Calculated properties

Compound	Space group	Case	Method	Remark	Result
CaIrInGa2Al	Pmma	Sr atom occupying a Ca lattice site (SrCa), 1/4 substitution	HSE06	-	DOS near EF (about ±0.4 eV) 0.227 states/eV per atom
Y6AuSe5	C2/m	-	PET-MAD-S 1.6 (machine-learned potential)	-	isotropic shear modulus μ (Hill approximation) 32.92 GPa; isotropic Young's modulus in the Voigt–Reuss–Hill (VRH) scheme 83.75 GPa; Poisson's ratio (Hill) 0.272; longitudinal wave speed cL in a polycrystal 4.099 km/s; aggregate shear-wave velocity VS 2.294 km/s; Debye temperature (elastic) 260.4 K
TiCoNiGa	F-43m	-	r²SCAN	-	net spin moment 0.50 μB per atom
Pt2Au3	R-3m	-	HSE06	doubtful: it includes the strain energy of another functional's geometry	ΔHf 0.01 eV per atom
Ca2MgZnBi4	I-4m2	-	HSE06	doubtful	DOS near EF (about ±0.4 eV) 0.095 states/eV per atom
TaNbNi2Al4	Cm	-	rev-vdW-DF2	doubtful: it includes the strain energy of another functional's geometry	ΔHf -0.25 eV per atom
LiLaAg2P2	P-3m1	-	PBEsol	-	a-axis length 4.261 Å; c lattice constant 6.917 Å; density ρ 6.465 g/cm3; average nearest-neighbor distance 2.645 Å; minimum interatomic distance 2.544 Å
(0 1 0) K2Li2ThS4 surface	C2/m	slab thickness = 4.1 Å	GAM	-	E_vac − E_VBM 4.73 eV